Calculated properties

## zincblende silicon carbide, indium atom occupying a carbon lattice site (In$_\text{C}$), 1 × 10^20 defects per cm^3, each with charge +2 and 3 unpaired electrons, no phonon scattering by free carriers
PBEsol (partly with r²SCAN force constants) + T-matrix and Boltzmann transport results
remark: the same calculation in r2SCAN missed its lab check on dopants that give free carriers; the defect's scattering is probably a little low; leaves out scattering by the defect's spin or reorientation; may not be converged in the phonon mesh; from a small supercell, whose images affect the defect strongly
κ$_{lat}$ at 300 K with the defect modeled as a pure force-constant perturbation: 224 W m⁻¹ K⁻¹